{"formula": "the reaction BH* → B* + H* on Ir(100)", "xc": "harmonic transition-state theory on optB88-vdW//rev-vdW-DF2", "remark": "the same calculation in rev-vdW-DF2 missed its lab check on barriers; the saddle is mainly another motion than the bond's breaking", "log10 of the forward rate constant in s⁻¹ (200 °C)": 10.7, "log10 of the forward rate constant in s⁻¹ (300 °C)": 11.1, "log10 of the forward rate constant in s⁻¹ (400 °C)": 11.4, "log10 of the backward rate constant in s⁻¹ (300 °C, per site at unit coverages)": 7.7}
{"formula": "reaction MoH2(EtCp)2* → MoH(EtCp)2* + H* on Mo(110) precovered with 9.1 CO per nm²", "case": "slab area 1.75 × 10⁻¹⁴ cm² per cell", "xc": "harmonic transition-state theory on r2SCAN+rVV10//rev-vdW-DF2", "remark": "the same calculation in rev-vdW-DF2 missed its lab check on clean surfaces' barriers; an adsorbate's ring lies on the surface, and has nearly left its metal; an adsorbed state may be short-lived; may be too fast, as any rise to the separated fragments isn't counted", "log10 of the forward rate constant in s⁻¹ (200 °C)": 9.6, "log10 of the forward rate constant in s⁻¹ (300 °C)": 10.2, "log10 of the forward rate constant in s⁻¹ (400 °C)": 10.7}
{"formula": "reaction Ru(C2H5)Cp(CO)2* → Ru(CH3CH)Cp(CO)2* + H* on Ru(0001) precovered with 5.0 O per nm²", "case": "slab area 1.59 × 10⁻¹⁴ cm² per cell", "xc": "harmonic transition-state theory on rev-vdW-DF2", "remark": "this method missed its lab check on clean surfaces' barriers; may be too fast, as any rise to the separated fragments isn't counted", "log10 of the forward rate constant in s⁻¹ (200 °C)": 8.7, "log10 of the forward rate constant in s⁻¹ (300 °C)": 9.4, "log10 of the forward rate constant in s⁻¹ (400 °C)": 9.8}
{"formula": "elementary step (CH₃)₃CNH₂* ⟶ CH₃C(CH₂)(CH₃)NH₂* + H* on a Rh(111) surface precovered with hexafluoroacetylacetonate at 1.3 nm⁻²", "case": "1.57 nm² cell, hfac: hexafluoroacetylacetonate", "xc": "harmonic transition-state theory on optB88-vdW//rev-vdW-DF2", "remark": "the same calculation in rev-vdW-DF2 missed its lab check on clean surfaces' barriers; may be too fast, as any rise to the separated fragments isn't counted", "log10 of the forward rate constant in s⁻¹ (200 °C)": 6.5, "log10 of the forward rate constant in s⁻¹ (300 °C)": 7.7, "log10 of the forward rate constant in s⁻¹ (400 °C)": 8.5}